Crystal; Symmetry; Case; Functional; Specific surface energy [J/m²]
NbPtSi; Pnma, orthorhombic; (112) surface; r2SCAN; 1.98
WB₄; P6₃/mmc, hexagonal; (101̄3) surface; r2SCAN; 3.33
Au₃P₂; R3̄m, rhombohedral; (123̄2) surface; r2SCAN; 0.93
Zn2SiSb2I2; P-4m2; (001) surface; r2SCAN+D4; 0.09
SrCo₂Ge₂; I4/mmm, tetragonal; (001) surface, spin-unpolarized; PBE; 0.93
CsOs₂P₂; I4/mmm, tetragonal; (001) surface; PBE; 0.27
SrB₂C₂; P4/mbm, tetragonal; (001) surface; r2SCAN; 1.25
K₂Si₄O₉; C2, monoclinic; (001) surface; r2SCAN+rVV10; 0.31
MgIrPt2; P4/mmm; (101) surface; r2SCAN; 1.99
Lu₅Ir₂; C2/c, monoclinic; (100) surface; r2SCAN; 1.25
MgPt₂Au; P2/m, monoclinic; (001) surface; r2SCAN; 1.02
ZrMo₃; Pm3̄n, cubic; (110) surface, alternative termination; r2SCAN; 2.46
KSc4Ru2Te; Cmcm; (010) surface; PBE; 0.09
ZrRh3B; Pm-3m; (210) surface; r2SCAN+rVV10; 2.63
BaLaAu; P6₃mc, hexagonal; (0001) surface; r2SCAN+rVV10; 0.44
AlB2-type YB2; P6/mmm; (10-11) surface; PBE; 1.70